[anisotropic Eliashberg theory in PBEsol] PdSb2 (Pa-3): Tc (aniso. Eliashberg) = 0.0 K; vs measured: superconducting temperature 1.25 K
[hybrid DFT (HSE06)] ZnIn₄P₄S (R3m): minimum vertical separation between the two lowest conduction bands near the CBM (HSE06, up to 5 eV) = 0.67 eV
[DFT (r2SCAN)] Co3Al2B2 (Cmmm): bulk elastic modulus = 205 GPa
[DFT (r2SCAN)] Heusler Fe₂MnGe, (100) face: surface energy σ = 2.00 J/m^2
[DFT (r2SCAN)] CoPdAs₄ (P2₁/c): volume per atom = 16.8 A^3/atom
[hybrid DFT (HSE06)] Li₃GaSiO₅ (Pna2₁) (remark: without LO-TO splitting): highest Γ-point phonon frequency = 1053 1/cm
[DFT (r2SCAN)] U₂PtC₂ (I4/mmm): ΔEf = -0.49 eV per atom
[r2SCAN+rVV10] Ba₂BiInS₅ (Cmc2₁): highest principal lattice thermal conductivity (LTC) at 300 K from an r2SCAN phonon BTE calculation = 2.80 W/m-K
[DFT (r2SCAN)] half-Heusler YPdSb: volume per atom = 23.7 A^3/atom
[r2SCAN+U] Pb2Cu(PO4)2 (C2/m): ΔEf = -2.03 eV per atom
[hybrid DFT (HSE06)] AuCrSe₂ (R3̄m): calculated minimum direct energy gap = 2.06 eV, calculated electronic band gap Eg with SOC included = 0.99 eV
[DFT (r2SCAN)] La₄CoNi (Pmc2₁): calculated energy gap = 0.00 eV